Calculated properties

## MnPt$_{6}$Ga [P4/mmm]
r2SCAN meta-GGA results
CIE 1976 lightness: 81
CIE a*: 2
b* coordinate in CIELAB colour space: -3
colour coordinate C* (CIELAB): 4

## SrPd$_{2}$Ag$_{3}$ [P6/mmm]
r2SCAN meta-GGA results
CIE 1976 lightness: 76
CIE a*: 2
b* coordinate in CIELAB colour space: 10
colour coordinate C* (CIELAB): 11

## PtCu$_{4}$Au$_{3}$ [I4/mmm]
r2SCAN meta-GGA results
CIE 1976 lightness: 84
CIE a*: 0.00
b* coordinate in CIELAB colour space: 8
colour coordinate C* (CIELAB): 8

## Ce$_{2}$Ir$_{3}$Cu [R$\bar{3}$m]
r2SCAN meta-GGA results
CIE 1976 lightness: 82
CIE a*: -2
b* coordinate in CIELAB colour space: 0.00
colour coordinate C* (CIELAB): 2